DFT results

PET-MAD-S 1.6 (machine-learned potential) gives K2PtSi2 (space group P-3m1) a ΔH_f of -0.07 eV/atom.
PBE+D3 gives Si8C7Ge (space group Pm) ((100)-plane biaxial strain: -1%) a density of states N(E) averaged over approximately E_F ± 0.4 eV of 0.077 states/eV per atom.